PBE predicts that the (010) surface of In5GaAs6 in Cm (13.0 Å film) has a computed E$_g$ of 0.5 eV. PBEsol predicts that the (111) surface of Cu3Ni in Pm-3m (8.2 Å film) has a γ$_{surf}$ of 1.8 J/m2. GW (G₀W₀@PBE) gives ordered In$_{0.5}$Al$_{0.25}$Ga$_{0.25}$P$_{0.75}$As$_{0.25}$ in No. 8 a computed E$_g$ of 1.4 eV. BLYP gives Na$_8$Tl$_2$Cl$_7$FBr$_2$ in No. 6 (remark: doubtful: it includes the strain energy of another functional's geometry) a heat of formation of -1.9 eV/atom. SevenNet-0 (machine-learned potential) predicts that a neutral W antisite on the Ta site in TaWS$_4$ in No. 187 (24-atom cell, μ$_i$ = μ$_i$(pure element)) (remark: doubtful: it includes the strain energy of another functional's geometry) has an energy of formation of 0.4 eV. PET-OMat-S+D3(BJ) (machine-learned potential) predicts that triclinic Br₂NbSSe in P1̄, triclinic (remark: without LO-TO splitting) has a maximum zone-center phonon frequency (no LO-TO splitting) of 467 cm⁻¹. vdW-DF-C09 predicts that Cu$_2$Bi$_2$Al$_2$S$_3$Cl$_8$ in No. 176 has a computed lowest direct band-gap energy E$_{dir}$ of 1.280 eV. PBE predicts that W substituting for Nb in PNbS4 in I-4 (1 in 8) (remark: doubtful: it includes the strain energy of another functional's geometry) has a substitution energy of 1.6 eV. PBEsol predicts that a neutral Si-site vacancy (site 1 of 4) in ordered W$_{0.75}$Mo$_{0.25}$Si$_2$ in No. 10 (periodic cell with 24 atoms) has a mean radial displacement of the defect's first coordination shell (positive outward) of -0.028 Å and a max. displacement of host atoms of 0.132 Å. PBEsol gives a neutral P-site vacancy (next to 3 Al and 1 In) in InAl$_2$P$_3$ in No. 156 (biaxially strained by -2.4% in the (0001) plane ({111} in cubic notation), cell of 24 atoms, elemental reference states) an energy of formation of 3.3 eV. rev-vdW-DF2 gives AgPt$_3$Au$_2$ (100) in No. 5 (4.6 Å thick film) an E$_{vac}$ − E$_F$ of 5.7 eV. vdW-DF predicts that Ta$_3$Hf$_2$MnSb$_2$ in No. 6 has a net magnetization of 0.1 Bohr magnetons per atom. optB88-vdW predicts that WC-type MoP (11-20) (4.8 Å thick film) (remark: doubtful: it includes the strain energy of another functional's geometry) has a γ$_{surf}$ of 2.5 J/m2. PBEsol gives the (110) surface plane of cubic diamond (C) (H-terminated 7.5 Å slab) an E$_{vac}$ − E$_{CBM}$ of 1.0 eV. Stillinger-Weber (force field) predicts that ordered Hg$_{0.5}$Zn$_{0.5}$Se$_{0.5}$Te$_{0.5}$ in No. 160 has a compression modulus of 53 GPa. PBE+D3(BJ) predicts that Nb3W5Se8S8 in P1 has an atomic volume of 19 Å3/atom.